GGA-PBEsol run on hexagonal LaCdIn intermetallic [#186] finished: N(E) within ~0.2 eV of EF = 0.185 states/eV per atom
r²SCAN run on tetragonal HfFeCoSi (hafnium iron cobalt silicide) [#93] (remark: doubtful: it includes the strain energy of another functional's geometry) finished: ΔHf = -0.3 eV/atom
PET-OMat-S (machine-learned potential) run on Mn3NiAl4 [C2/m] (remark: doubtful: it relaxed to a cell whose proportions differ from the given one's by over 8%) finished: ΔHf = -0.4 eV/atom
HSE run on monoclinic ZnN6 (zinc nitride) [#5] (remark: doubtful) finished: me* = 1.54 m_e
LDA (VWN) run on hexagonal Sr2Ni4Mg3Zn3 intermetallic [#191] finished: N(E) within ~0.4 eV of EF = 0.519 states/eV per atom
r2SCAN+rVV10 run on triclinic C14H16Cu2N8S4 [#2], under 0.5 GPa finished: highest spin magnetic moment among all atomic sites = 0.511 μB
SCAN+rVV10 run on orthorhombic In3BP4 [#38] finished: average volume per atom = 22 Å3/atom
r2SCAN+D3(BJ) run on cubic HfS2 (hafnium sulfide) [#205] finished: energy difference ΔE with respect to the Fd-3m phase = 258.6 meV atom⁻¹
r²SCAN run on TaNb5Mo6 [Immm] finished: N(E) within ~0.4 eV of EF = 0.676 states/eV per atom
PET-OMat-S (machine-learned potential) run on rhombohedral Ni3Al3Si (nickel aluminum silicide) [#166] finished: lowest ω_opt(Γ) (< 0 if imaginary) = 88.31 cm^-1
MACE-MPA-0+D3(BJ) (machine-learned potential) run on C2Br6Zn [P21/c], at 2 GPa finished: average volume per atom = 27 Å3/atom
PBEsol+D3 run on tetragonal CaAg2SnSe4 (calcium silver tin selenide) [#121] finished: me* = 0.12 m_e
GGA-PBEsol run on rhombohedral Al6GaP4As3 [#160], under biaxial strain of -0.8% in the (0001) plane finished: directionally averaged hole effective mass (harmonic mean) = 0.287 m_e, strain energy = 1.570 meV atom⁻¹, average in-plane normal stress (+ tensile, − compressive) = -1.441 GPa
r²SCAN run on monoclinic CsRbPdSe2 (cesium rubidium palladium selenide) [#12], C2/m ordered phase, 43% dissimilar pairs finished: relative energy vs. the C2/m ordering with 71% heteroatomic pairs = -3.402 meV atom⁻¹
LDA run on tetragonal PbSnS2 (lead tin sulfide) [#123] finished: average volume per atom = 24 Å3/atom
rev-vdW-DF2 run on trigonal Hf3SnS7Se [#156] finished: elastic tensor component C33 = 36.72 GPa, elastic tensor component C44 = 10.79 GPa, isotropic Poisson ratio (VRH) = 0.221